intermetallic Pd2MgAl (P4/mmm, No. 123) was studied in LAK (remark: doubtful: the cell and its end members may not have kept one structure), where its energy of mixing from PdAl and PdMg in the Pm-3m structure equals -25.33 meV/atom.